Sr₂Co(BO₃)₂ [C2/m, #12] was studied in r²SCAN+U, where its mh* along a equals 3.6 m0, its hole effective mass along b equals 8.1 m0 and its hole effective mass perpendicular to the ab plane equals 27 m0.
Ca₂NiNbO₆ [P2₁/m, #11] was studied in DFT-HSE06, where its computed band gap equals 0.22 eV.